First-principles data

Nb(CH3)3Cl2(ads) → Nb(CH3)3Cl(ads) + Cl(ads) on NbSi2(10-12) (Si termination, I precoverage 5.2 nm⁻²), surface cell area 1.53 nm² by rev-vdW-DF2 (remark: the surface itself rearranges; the layer rearranges into a higher form than its reference, and a lower one may exist) => Nb-Cl distance in the transition state (breaking bond) 3.12 Å, magnitude of the transition state's imaginary frequency (rigid slab) 111 cm-1, net Bader charge on the adsorbate in the transition state -1.16 e, zero-point correction to the forward barrier 0.08 eV
a-In2O3, O atom (bonded to 3 In; 3.83 Å from the defect) at an O vacancy with one H 2.1 Å away (charge -1; as H on metal; the missing O was bonded to 3 In; the metals nearest to the vacant site are In at 1.6 Å, In at 1.8 Å, In at 2.1 Å, In at 3.6 Å and In at 3.8 Å) by r²SCAN (remark: not checked against measurements; a learned potential made the glass; it may ionize in a larger cell; metals trap two of the electrons, and in HSE06 such forms are almost never as stable as charge +1; without the cell's charged background, about 0.2 eV higher per unit of positive charge; with the core hole its sign may differ) => initial-state O 1s binding-energy shift (relative to its element's mean in the defect-free film) -0.54 eV, initial-state O 1s binding-energy shift (relative to the same atom without the defect) -0.02 eV
adsorbate-free Mo(110), C atom (bonded to 3 H and O; one of 4 alike) of intact adsorbed Ti(OMe)4, coverage 0.89 × 10¹⁴ cm⁻² by r²SCAN ΔSCF on r²SCAN+rVV10 geometries (remark: not checked against measurements) => core-level C 1s binding-energy shift (relative to C bonded to 3 H and O in gaseous Ti(OMe)4, after adding the adsorbate-free surface's work function) -1.04 eV, initial-state part of the C 1s shift (relative to C bonded to 3 H and O in gaseous Ti(OMe)4, after adding the adsorbate-free surface's work function) 1.22 eV, final-state (screening) part of the C 1s shift (relative to C bonded to 3 H and O in gaseous Ti(OMe)4, after adding the adsorbate-free surface's work function) -2.26 eV
gas-phase protolysis Cu(P(CH3)3)Cp + HI → Cu(P(CH3)3)I + CpH by ωB97M-V//ωB97X-D3(BJ) (remark: this method missed its lab check on transition metals' reaction enthalpies) => reaction enthalpy at 298 K -77.7 kJ/mol, Gibbs energy of reaction at 100 °C and 1 bar -83.5 kJ/mol, Gibbs energy of reaction at 200 °C and 1 bar -85.1 kJ/mol, Gibbs energy of reaction at 300 °C and 1 bar -86.6 kJ/mol, Gibbs energy of reaction at 400 °C and 1 bar -87.8 kJ/mol
monoclinic HfO2(001) after fluorination, with 7.6 F atoms/nm² in bridge sites, surface Hf atom (bonded to 4 O and 2 F, and to Br of the adsorbate; 0.9 Å below the adsorbate-free surface's top heavy atom) beside reacted HBr (split into Br (on Hf) and H (on O)), coverage 0.95 × 10¹⁴ cm⁻² by r²SCAN ΔSCF on r²SCAN+rVV10 geometries (remark: its lab check passed, but had no case like this; one of several forms of this termination; the surface is metastable, as it has a lower form; its calibration, in a metal, may not carry over; other products may be lower; less sure for a transition metal in a compound) => core-level Hf 4f7/2 binding energy (from the vacuum level of the adsorbate-free surface, calibrated to one measured line) 23.02 eV
Si3≡Si• dangling bond near the SiO2/Si(001) interface, 0.7 Å into the Si from interface 2, total charge 0, reaction: Si-H → bare Si + H in a nearby bond by r²SCAN (remark: one path at one site in one model; the products have a lower arrangement; only H's modes are counted; the same calculation in HSE06 missed its lab check) => zero-point correction to the forward barrier (with hydrogen) -0.057 eV, zero-point correction to the forward barrier (with deuterium) -0.041 eV, zero-point correction to the reverse barrier (with hydrogen) -0.079 eV, zero-point correction to the reverse barrier (with deuterium) -0.056 eV, zero-point correction to the reaction energy (with hydrogen) 0.021 eV, zero-point correction to the reaction energy (with deuterium) 0.015 eV
4H-SiC (P63mc), B on C's site next to S on C's site, 4H polytype, charge 0, spin 1/2, on the hexagonal site of C and the quasi-cubic site of C, about C1 symmetry, nucleus: C with 4 Si at 1.84 to 1.90 Å, 1.84 Å from the atom with the most spin by r²SCAN on HSE06 geometries (remark: probably depends on the cell's size) => net spin on the atom (in its Voronoi cell) 0.026 electrons
gaseous Hf(OiPr)2, name: diisopropoxohafnium by G0W0@ωB97X-D3(BJ)//ωB97X-D3(BJ) (remark: not checked against measurements) => binding energy of occupied level 7 (counted from the highest, with levels of like energy grouped) 13.9 eV, binding energy of occupied level 8 (counted from the highest, with levels of like energy grouped) 13.9 eV, binding energy of occupied level 9 (counted from the highest, with levels of like energy grouped) 14.9 eV, binding energy of occupied level 10 (counted from the highest, with levels of like energy grouped) 15.4 eV, binding energy of occupied level 11 (counted from the highest, with levels of like energy grouped) 15.7 eV, binding energy of occupied level 12 (counted from the highest, with levels of like energy grouped) 16.2 eV